1. In<sub>2</sub>Y<sub>3</sub>BN<sub>6</sub> (P4mm): PET-OMAD-S (machine-learned potential) formation enthalpy -0.6 eV per atom
2. Cs2AuCl4 (I4/mmm): SevenNet-l3i5 (machine-learned potential) formation enthalpy -1.3 eV per atom
3. PbGe<sub>3</sub>S<sub>2</sub>Se<sub>2</sub> (Imm2): PBE formation enthalpy -0.3 eV per atom
4. IrWNb<sub>2</sub>O<sub>8</sub> (Cmm2): vdW-DF-cx (remark: doubtful: it includes the strain energy of another functional's geometry) formation enthalpy -2.1 eV per atom